Simulation summary

2% tensile-strained CN/Si2/Br at an electron sheet density of 25×10¹² cm⁻²
functional: Quantum ESPRESSO (PBE, charged gate)
applied gate voltage: -1.27 V
capacitive equivalent oxide thickness (CET): 1.69 nm

TlAg2AuTe2(10-1) slab (C2/m, No. 12)
functional: r2SCAN+rVV10
surface formation energy: 0.39 J/m²

Nd3Ag4Si4(121) slab (Immm, No. 71)
functional: r2SCAN
remark: on (121), nearest to Si
r2SCAN final-state (FS) energy of H2 split into neighbouring adsorbates: -0.61 eV

Nb6Mo3O18(SeO3)4(SeO4)2(001) slab (C2, No. 5)
functional: r2SCAN+rVV10
E_vac − E_VBM (semilocal DFT): 9.06 eV
electron affinity (semilocal DFT): 6.06 eV